ordered GaP0.5As0.5 (P3m1), ε_biax = -1% in the (10-10) plane by DFT (PBEsol) → lattice parameter c 6.381 angstrom, ρ_calc 4.846 g cm⁻³, mean nearest-neighbour distance 2.367 angstrom, distance from gallium to the closest atom in its first coordination shell 2.347 angstrom, longest Ga–X distance (X = first-shell neighbor) 2.436 angstrom, (10-10) out-of-plane strain 0.577 %